HfSn3S3Se5 [P3m1], neutral Se on the Sn site (site 3 of 3), vs. pure elements, 36 atoms/cell
functional: r2SCAN+D3(BJ)
remark: doubtful: it includes the strain energy of another functional's geometry
E_form: 2.25 eV

TiCrC [R3m], neutral Cr interstitial, vs. pure elements, 36 atoms/cell
functional: DFT-PBEsol
E_form: 2.78 eV

Sr2Zn4Ga3Ge [C222], neutral Ga on the Zn site (site 3 of 3), vs. pure elements, 30 atoms/cell
functional: r2SCAN+D3(BJ)
E_form: -0.23 eV

GeSi7 [C2/m], neutral Si interstitial, 48-site supercell, μ_Ge at the Ge-rich limit
functional: hybrid DFT (HSE06)
remark: doubtful: it includes the strain energy of another functional's geometry
E_form: 4.42 eV